DFT results

According to r2SCAN, copper manganese iodide (Cu₂MnI₄) [#42] (remark: doubtful) has a conduction-band effective mass of 2.38 m₀.
According to r2SCAN, indium gallium aluminum phosphide (In₄Ga₂AlP₇) [#160] has a conduction-band effective mass of 0.13 m₀.
According to r2SCAN+rVV10, C₆H₃Cl₃ [#15] (at p = 3 GPa) has a conduction-band effective mass of 2.26 m₀.
At the LAK level, ordered Hf₀.₂₅Zr₀.₇₅O₂ [#21] (lattice parameters set to HfTi₃O₈ values) shows a conduction-band effective mass of 0.53 m₀.
At the PBEsol level, Au₂AlAsSe₄ [#82] (remark: doubtful) shows a conduction-band effective mass of 0.31 m₀.
At the GLLB-SC level, 2H-SnS₂ (+2.4% shear, axes [1-100] and [11-20]) shows a conduction-band effective mass of 0.49 m₀.
At the PBEsol level, TaCoSi [F-43m] shows a conduction-band effective mass of 1.49 m₀.
According to PBEsol, copper manganese oxide (CuMnO₂) [#2] (+2% [100] uniaxial strain) has a conduction-band effective mass of 0.87 m₀.
According to r2SCAN, BaGe₃O₄ [#190] (ε_biax = +2.4% in the (10-10) plane) has a conduction-band effective mass of 0.51 m₀.
According to PBEsol, C12H12Cl4N2Pd [P-1] has a conduction-band effective mass of 0.99 m₀.
At the r2SCAN level, calcium cadmium niobium oxide (CaCdNb₄O₁₂) [#12] (-1.5% [010] uniaxial strain) shows a conduction-band effective mass of 1.52 m₀.
According to r2SCAN, Sn2GeSiO8 [I-4] has a conduction-band effective mass of 0.25 m₀.
At the HSE06 level, Pb₃Cd₃SSe₅ [#156] shows a conduction-band effective mass of 0.20 m₀.
At the HSE12s level, K₃Tl₃H₄F₂ [#5] (remark: doubtful: the gap is so narrow that the bands may be inverted) shows a conduction-band effective mass of 0.58 m₀.
According to optB86b-vdW, NaAlSe2 [I-42d] has a conduction-band effective mass of 0.23 m₀.
At the rSCAN level, HgB₂GeO₆ [#148] (ε_biax = -2.25% in the (11-20) plane) shows a conduction-band effective mass of 0.49 m₀.
At the PBEsol level, brannerite-type ZnV2O6 [C2/m] (-1% uniaxial strain along [001]) (remark: doubtful) shows a conduction-band effective mass of 1.60 m₀.
At the LDA level, HfGeO₄ [#115] shows a conduction-band effective mass of 0.26 m₀.
At the HSE06 level, BaSr3SeTe3 [Amm2] (+2% biaxial strain in the (010) plane) (remark: doubtful) shows a conduction-band effective mass of 0.37 m₀.
At the r2SCAN+D3(BJ) level, PF3 [P63] (at 3 GPa) (remark: doubtful) shows a conduction-band effective mass of 1.67 m₀.
At the mBEEF level, PbBe₃S₃Se [#25] (remark: doubtful) shows a conduction-band effective mass of 0.82 m₀.
According to r2SCAN, ordered In₀.₅Ga₀.₅N [#164] has a conduction-band effective mass of 0.11 m₀.
At the rev-vdW-DF2 level, ordered Mo₀.₂₅W₀.₇₅S₁.₇₅Te₀.₂₅ [#156] shows a conduction-band effective mass of 0.46 m₀.
At the LDA level, ordered K₀.₅Na₀.₅SrCl₃ [#146] (ε_biax = -0.8% in the (10-10) plane) shows a conduction-band effective mass of 0.42 m₀.
At the rev-vdW-DF2 level, ScGe₂BiTe₅ [#156] (ε_biax = -2% in the (0001) plane) shows a conduction-band effective mass of 1.12 m₀.
According to HSE06+D3, montroydite (HgO) ((010) biaxial strain, ε∥ = -2.4%, ε⊥ = 0) has a conduction-band effective mass of 0.99 m₀.
According to r2SCAN, RbAlSe₂O₈ [#164] (at p = 8 GPa) has a conduction-band effective mass of 0.51 m₀.
At the r2SCAN+rVV10 level, Al2SeS [R3m] shows a conduction-band effective mass of 0.49 m₀.
According to optB88-vdW, potassium tantalum selenide (KTaSe₂) [#194] has a conduction-band effective mass of 0.66 m₀.
At the LDA level, O1-NiO₂ (+0.8% [1-100] uniaxial strain) (remark: doubtful: it relaxed to a cell whose proportions differ from the given one's by over 8%) shows a conduction-band effective mass of 0.72 m₀.
At the vdW-DF-cx level, ZnSnSSe [#186] shows a conduction-band effective mass of 0.43 m₀.
According to HSE06, C₂H₈CaN₂O₄Te₂ [#14] (at p = 8 GPa) has a conduction-band effective mass of 1.50 m₀.